1. 2H-niobium disulfide, point defect I_S, 1 in every 16 substituted: r²SCAN+rVV10 unit cell dimension a 3.359 Å, lattice parameter c 12.36 Å, average bond length at the dopant site (3 nearest neighbors) 2.852 Å, atomic volume change ΔΩ/Ω_0 3.982 %